First-principles data

tetragonal FrRb₃Se₂ [#115], neutral Fr vacancy, 24 atoms per supercell by MS-B86bl => net spin moment of the cell 1 μB, largest spin moment on one atom 0.077 μB
LiNbO3-type ZnTiO₃ [#161], substitutional Mg on the Ti site, doped with 12.5% magnesium by TM => net spin moment of the cell 1.999 μB, largest spin moment on one atom 0.142 μB
orthorhombic K₂FeC₄O₄ [#70], substitutional Mn on the Fe site, sublattice concentration 1/4 by BLYP => net spin moment of the cell 1 μB, largest spin moment on one atom 0.291 μB
α-cristobalite GeO₂ [#92], substitutional Fe on the Ge site, sublattice concentration 1/8 by LDA => net spin moment of the cell 4 μB, largest spin moment on one atom 3.136 μB
hexagonal LaSF [#194], neutral S vacancy, 24 atoms per supercell by EV93 => net spin moment of the cell 0.004 μB, largest spin moment on one atom 0.001 μB
tetragonal Li₂HgBr₄ [#121], neutral Hg on the Li site, 35 atoms per supercell by r2SCAN => net spin moment of the cell 1 μB, largest spin moment on one atom 0.361 μB
cubic Cs₂RbGaF₆ [#225], substitutional Se on the F site, sublattice concentration 1/18 by LDA => net spin moment of the cell 1 μB, largest spin moment on one atom 0.919 μB
Ruddlesden-Popper Ba₂SnO₄, substitutional Be on the Sn site, sublattice concentration 1/5 by r2SCAN+D3(BJ)-ATM => net spin moment of the cell 2 μB, largest spin moment on one atom 0.417 μB
trigonal CuRhF₆ [#163], neutral Cu self-interstitial, 48 atoms per supercell by r2SCAN => net spin moment of the cell 11 μB, largest spin moment on one atom 1.013 μB
monoclinic Na₂TeO₃ [#14], substitutional N on the O site (site 3 of 3), sublattice concentration 1/24 by PBEsol => net spin moment of the cell 1 μB, largest spin moment on one atom 0.444 μB
ordered HfS₁.₅Se₀.₅, neutral Hf vacancy (next to 3 S and 3 Se) in a sheet, 36 atoms per supercell by HSEsol (remark: doubtful) => net spin moment of the cell 1.999 μB
AgNCO [P21/m], Pb substituting for Ag, 1 in 8 by rVV10 => net spin moment of the cell 0.992 μB, largest spin moment on one atom 0.172 μB
monoclinic BaSr₃Zr₄O₁₂ [#6], substitutional La on the Zr site (site 1 of 2), sublattice concentration 1/8 by optPBE-vdW => net spin moment of the cell 0.954 μB, largest spin moment on one atom 0.121 μB
monoclinic NaAuS₂O₈ [#14], neutral S on the Au site, 48 atoms per supercell by r2SCAN => net spin moment of the cell 1 μB, largest spin moment on one atom 0.248 μB
cubic ZrV₂O₇ [#205], substitutional Hf on the vanadium site, sublattice concentration 1/8 by r2SCAN+D3(BJ)-ATM => net spin moment of the cell 1 μB, largest spin moment on one atom 0.098 μB
monoclinic MgZn₂Se₂Te [#4], neutral H at an interstitial site, 24 atoms per supercell by vdW-DF-cx (remark: doubtful) => net spin moment of the cell 0.332 μB, largest spin moment on one atom 0.055 μB